Q: What does DFT-PBE give for TmNiSi₂ (No. 63)?
A: The G is 63.4 GPa and the Young's modulus is 163 GPa.

Q: What does DFT-HSE06 give for W₃TeSe₅ (No. 36)?
A: The calculated min. direct gap is 1.70 eV.